DFT results

formula	space group	system	functional	remark	electron work function [eV]
Pt3S4Se4V	-	Fe substituting for Pt (Fe_Pt) (next to 3 S and 3 Se) in a sheet, 1 out of 9	BLYP	doubtful	5.13
Zn3Al	P4/mmm	(110) surface, 9.8 Å film	r2SCAN	doubtful	4.58
CoAl6Ge2	P-62m	(10-10) surface, 5.7 Å film	r²SCAN+rVV10	doubtful	4.38
Al5Fe (001)	Pmma, No. 51	6.9-Å-thick slab	LDA	-	4.35
Co2GeZn (110)	P4/mmm, No. 123	8.0-Å-thick slab	PBEsol	-	4.88
B6Nb2Y (10-10)	P6/mmm, No. 191	18.8-Å-thick slab	HSE06	-	5.15
MoNbW2 (110)	F-43m, No. 216	9.0-Å-thick slab	PBEsol	-	4.70
Pt5Ti	-	(100)-oriented film, ~10 Å thick, outermost Pt replaced by Ir	vdW-DF-cx	-	4.76